When the Hᵢ-Ga(Al) associate in wurtzite AlN [P6₃mc, no. 186] (charge -1, Cs symmetry, local vibrational mode: the 2nd highest of 3) is calculated with PBEsol at r2SCAN's lattice, the harmonic frequency is 1647 1/cm.
When wurtzite ZnO with Ca on 50% of the cation sites (stress-free, one quasi-random Zn24Ca24O48 cell, single domain) is calculated with r2SCAN+rVV10 (remark: not checked against measurements), the stiffness tensor element c11 is 143 GPa, the stiffness tensor element c12 is 111 GPa, the stiffness tensor element c13 is 79 GPa, the stiffness tensor element c33 is 97 GPa and the stiffness tensor element c44 is 46 GPa.